First-principles data

- La4AsP2Te [P2/m]: r2SCAN+rVV10 real part of the dielectric constant at a wavelength of 633 nm 8.9, Im(ε) at 633 nm 6.1
- ScHf2Ti3 [P-62m]: DFT (r2SCAN) real part of the dielectric constant at a wavelength of 633 nm 1.7, Im(ε) at 633 nm 32
- ScMnFeSi2 [I-4m2]: DFT (r2SCAN) real part of the dielectric constant at a wavelength of 633 nm -0.22, Im(ε) at 633 nm 18
- NbSnSb [Fddd]: DFT (r2SCAN) real part of the dielectric constant at a wavelength of 633 nm 15, Im(ε) at 633 nm 24
- Y2FeSi [Amm2]: DFT (r2SCAN) real part of the dielectric constant at a wavelength of 633 nm 3.1, Im(ε) at 633 nm 16
- In4GeSb2Po [I-42m]: r2SCAN+rVV10 real part of the dielectric constant at a wavelength of 633 nm 11, Im(ε) at 633 nm 14
- V6Mo5Ru [Immm]: DFT (r2SCAN) real part of the dielectric constant at a wavelength of 633 nm -1.3, Im(ε) at 633 nm 31
- Ca2Rh [Fm-3m]: DFT (r2SCAN) real part of the dielectric constant at a wavelength of 633 nm -3.6, Im(ε) at 633 nm 15